clean (110) surface of tungsten, reaction Ru(EtCp)2 → C14H17Ru* + H* (by C-H scission; Ru(EtCp)2 = bis(ethylcyclopentadienyl)ruthenium), in-plane cell area 1.13 nm², pressure of the gas 10 Pa / transition-state theory on optB88-vdW//r2SCAN+rVV10 (remark: r2SCAN+rVV10 missed its lab check on sticking probabilities; crowded by its periodic images) / log10 of the back-reaction rate constant in s⁻¹ at 250 °C 4.4 / log10 of the reactive sticking probability at 250 °C 0.0